r²SCAN predicts that SbBO3 (Cc) has a r2SCAN gap without SOC of 3.97 eV.